DFT results

According to transition-state theory on r2SCAN+rVV10, the reaction BuCHCH2 → C6H11* + H* (by C-H scission, on the surface's metal atoms; BuCHCH2 = 1-hexene) on bare TiN(100) (1.16 nm² cell, gas at 10 Pa) (remark: this method missed its lab check on sticking probabilities) has a log10 kr (reverse reaction, kr in s⁻¹) at 250 °C of 4.4 and a log10 of the reaction probability at 250 °C of -8.3.